DFT results

crystal; case; method; remark; ΔE(free molecule + empty glass → pre-reaction complex) [eV]
amorphous SiO2 with one OH group to six Si (modelled as Si36O75H6); reaction Si-O + CH3OH → Si-OCH3 + H-O of one molecule with one Si-O bond, at one 1.63 Å bond picked for a low transition state, with the attacked Si bonded to 4 O, and the leaving O to 2 Si at an angle of 136° to the bond; r2SCAN on r2SCAN+rVV10 geometries; "not checked against measurements; the glass is a bond-switching model; other bonds change too"; 0.08
Si28B24N54C8H10 model of amorphous SiBCN with 8 at.% hydrogen; reaction Si-N + CH3OH → Si-OCH3 + H-N of one molecule with one Si-N bond, representative scissile bond of 1.78 Å, attacked Si center 4-fold coordinated by N, departing N 3-fold by Si, angled 111° and 122° from that bond; r2SCAN on r2SCAN+rVV10 geometries; "not checked against measurements; the glass is a bond-switching model; this glass's gap and easiest reactions may be those of defects"; 1.77
P-doped silica glass (PSG, atomic P/Si = 1/8, Si32P4O74 supercell); reaction Si-O + H2S → Si-SH + H-O of one molecule with one Si-O bond, for one representative 1.62 Å Si–O bond, attacked Si coordinated by 4 O, leaving O by 2 Si, Si–O–Si angle 141°; r2SCAN on r2SCAN+rVV10 geometries; "not checked against measurements; the glass is a bond-switching model"; 0.78
non-crystalline SiOₓ of composition x = 1.75 (Si40O70 cell); reaction Si-Si + HBr → Si-Br + H-Si of one molecule with one Si-Si bond, for a typical Si–Si bond of 2.38 Å, with 3 O and 1 Si neighbors on the attacked atom and 3 O and 1 Si on the leaving atom, whose other bonds make angles of 107°, 108° and 118° with this bond; r2SCAN+rVV10; "not checked against measurements; the glass is a bond-switching model"; 0.09
a-SiC:H (42 at.% H, Si40C44H60); reaction Si-Si + H2S → Si-SH + H-Si of one molecule with one Si-Si bond, one bond selected for low TS energy, r = 2.4 Å, CN(attacked Si) = 3 C + 1 Si, CN(leaving Si) = 3 C + 1 Si, angles to the bond at the leaving atom 96°, 101° and 118°; r2SCAN+rVV10; "not checked against measurements; the glass is a bond-switching model"; -0.29
GeS2 glass; reaction S-S + H2O → S-OH + H-S of one molecule with one S-S bond, at one typical 2.06 Å bond, attacked S bonded to 1 S and 1 Ge, leaving S bonded to 1 S and 1 Ge at 102° to the bond; PBE0-D3(BJ) on r2SCAN+rVV10 geometries; "not checked against measurements; a learned potential made the glass"; -0.26
Nb2O5 glass; reaction Nb-O + H2S → Nb-SH + H-O of one molecule with one Nb-O bond, for one 2.01 Å Nb–O bond chosen for its low-energy transition state, attacked Nb coordinated by 5 O, leaving O by 2 Nb, Nb–O–Nb angle 151°; rev-vdW-DF2 on r2SCAN+rVV10 geometries; "not checked against measurements; a learned potential made the glass; other bonds change too; the search is unsure in glasses with a metal"; -0.19
organosilica glass (SiCOH) with Si:CH3 = 3:1 (model composition Si30C10O55H30); reaction Si-CH3 + HBr → Si-Br + CH4 of one molecule with one Si-CH3 bond, one bond chosen as representative, 1.83 Å long, coordination 3 O + 1 C at the attacked Si and 3 H + 1 Si at the leaving C, angles to the bond at that C 110°, 110°, 112°; r2SCAN+rVV10; "not checked against measurements; the glass is a bond-switching model"; 0.06